the SiHN(CH3)2/Mo(110) adsorption system was studied in RPBE//rev-vdW-DF2 (remark: the same calculation in rev-vdW-DF2 missed its lab check), where its formation energy (against CH4(g), NH3(g), SiH4(g) and H2(g)) equals 0.52 eV. B2 adsorbed on Ru(10-15) was studied in rev-vdW-DF2 (remark: this method missed its lab check; some starts fell apart, so it may be short-lived), where its formation energy (against BH3(g) and H2(g)) equals -2.93 eV. SiIN(C(CH3)(NCH3))(CH3) adsorbed on Ni/Si-terminated NiSi(111) was studied in rev-vdW-DF2 (remark: this method missed its lab check), where its formation energy (against CH4(g), NH3(g), SiH4(g), HI(g) and H2(g)) equals 1.22 eV. Within r²SCAN+rVV10//rev-vdW-DF2, CH2(ads) on (Al,Ni)-terminated NiAl(110) with CH3(ads) already present at 5.3 nm⁻² (0.94 nm² cell) (remark: the same calculation in rev-vdW-DF2 missed its lab check on clean surfaces) is found to have a formation energy (against CH4(g) and H2(g)) of 1.33 eV and a change in adsorption energy from the clean surface (positive if weaker) of -0.13 eV.